Simulation summary

At the r2SCAN+rVV10 level, a surface Ga atom (bonded to 4 O; 0.7 Å below the adsorbate-free surface's top heavy atom) beside reacted H2 (split into H (on Ga) and H (on O)) on adsorbate-free β-Ga2O3(010) (adsorbed at an areal density of 0.73/nm²) (remark: the surface is metastable, as it has a lower form; other products may be lower) shows a shortest bond length Ga-O of 1.79 Å and a longest bond length Ga-O of 2.12 Å.